m-HfO2, Zr_Hf-V_O, charge +1, spin 1/2, on the O site with 3 Hf at a mean 2.08 Å, about C1 symmetry, nucleus: Hf with 6 O at 2.03 to 2.16 Å, 4.1 Å from the atom with the most spin / r²SCAN on HSE06 geometries / Voronoi spin population of the atom: 0.169 electrons